Simulation summary

Task: estimate the rev-vdW-DF2 result for the band of the Ge-Si stretch of SiH bonded to two Cl and Ge (mixed with the skeletal bend at SiH bonded to two Cl and Ge; one mode per cell) at the reacting site after the step SiH2Cl2(g) → SiHCl2* + H* (at the two atoms of one dimer (bare Ge and bare Ge)) on (2×1) reconstruction of clean Si(001) (simulation cell of 2.4 nm²) (remark: the product may have lower forms).
Answer: ν̃_harm 338 cm-1

Q: What does r²SCAN+rVV10 give for a gain peak (mostly the O-H stretch of hydrogen-bonded OH bonded to Si; the highest in wavenumber of 3 such) in the infrared difference spectrum (after less before, reacting groups only, field normal to the surface, 20 cm-1 line width) of the step O-H* + Si(nPr)(OMe)3 → O-Si(nPr)(OMe)2* + MeOH on α-cristobalite SiO₂(101) with a single-silanol density of 4.9 nm⁻² (simulation cell of 1.6 nm²) (remark: such values missed their lab check in r2SCAN+rVV10; the product may have lower forms)?
A: The ν̃_harm is 3632 cm-1.

Q: What does rev-vdW-DF2 give for the band of the antisymmetric deformation of CH3 bonded to C (2 modes per cell) at the reacting site after the step EtSH → SEt* + H* (EtSH dissociates at a bond to H) on clean (111) surface of copper (simulation cell of 0.9 nm²) (remark: such values missed their lab check in r2SCAN+rVV10; the product may have lower forms)?
A: The intensity-weighted average harmonic wavenumber is 1420 cm-1.

Task: estimate the rev-vdW-DF2 result for the band of the O-H stretch of hydrogen-bonded OH bonded to two Al (the lower in wavenumber of 2 such; one mode per cell) at the reacting site after the step O-H* + MoCl5 → O-MoCl4* + HCl on hydroxylated α-Al₂O₃(0001) (15.3 bridging OH/nm²) (simulation cell of 1.4 nm²) (remark: such values missed their lab check in r2SCAN+rVV10; the product may have lower forms).
Answer: ν̃_harm 3415 cm-1

Q: What does r²SCAN give for a N–C defect pair (N_O–C_O) in baddeleyite-type hafnium oxide (charge +2, at a 3-fold site of O, C1 symmetry, local vibrational mode: the only one, mainly a stretch of N-C) (remark: its lab check passed, but had no case like this)?
A: The ν_harm is 1716 cm-1, the localised-mode wavenumber in the harmonic approximation for ¹⁵N rather than ¹⁴N on the defect's N site is 1690 cm-1 and the ω_harm (¹²C → ¹³C at the defect's C) is 1679 cm-1.

Task: estimate the PBEsol result for the band of the antisymmetric Mo-N stretch of NH2 bonded to two Mo (one mode per cell) at the reacting site after the step NH3 → NH2* + H* (NH3 dissociates at a bond to H) on clean (110) surface of molybdenum (simulation cell of 1.1 nm²) (remark: such values missed their lab check in r2SCAN+rVV10; the product may have lower forms).
Answer: ν̃_harm 350 cm-1

Task: estimate the r²SCAN result for a vacancy–N defect pair (V_In–N_O) in bixbyite indium oxide (charge +2, C1 symmetry, local vibrational mode: the highest of 3 found about its light atoms) (remark: its lab check passed, but had no case like this; the defect has a further local mode, which wasn't calculated).
Answer: ν_harm 1325 cm-1, localised-mode wavenumber in the harmonic approximation for ¹⁵N rather than ¹⁴N on the defect's N site 1303 cm-1 and harmonic frequency ω with an O atom 1.25 Å away from the defect's N labeled as ¹⁸O instead of ¹⁶O 1300 cm-1

Q: What does rev-vdW-DF2 give for the band of the rock of CH3 bonded to Si (mixed with the rock of NH2 bonded to Al; the 2nd highest in wavenumber of 3 such; 2 modes per cell) at the reacting site after the step N-H* + SiMe3(NMe2) → N-SiMe3* + HNMe2 on AlN(10-10) with 1 ML NH₂ atop surface Al and 1 ML H atop surface N (one per site) (simulation cell of 0.9 nm²) (remark: the product may have lower forms)?
A: The intensity-weighted average harmonic wavenumber is 740 cm-1.

Q: What does PBEsol give for the band of the Hf-Cl stretch of Cl bonded to Hf (2 modes per cell) at the reacting site after the step HfCl4 → HfCl3* + Cl* on pristine Ge(100) in the p(2×2) asymmetric-dimer structure (simulation cell of 1.3 nm²) (remark: the product may have lower forms)?
A: The intensity-weighted average harmonic wavenumber is 381 cm-1.

Task: estimate the HSE06 at r²SCAN's lattice result for interstitial Si in 4H-SiC (P63mc) (4H polytype, charge 0, Cs symmetry, local vibrational mode: the 2nd highest of 4 found about its light atoms, mainly a stretch of Si-Si, in a phonon gap) (remark: its lab check passed, but had no case like this; further local modes may be missing).
Answer: ν_harm 717 cm-1

Task: estimate the PBEsol result for the band of the twist of CH2 bonded to C and N (3 modes per cell) at the reacting site after the step N-H* + Hf(NEtMe)4 → N-Hf(NEtMe)3* + HNEtMe on β-Si₃N₄(0001) with NH₂ and NH coverages of 6.0 and 6.0 nm⁻² (simulation cell of 1.5 nm²) (remark: such values missed their lab check in r2SCAN+rVV10; the product may have lower forms).
Answer: intensity-weighted average harmonic wavenumber 1261 cm-1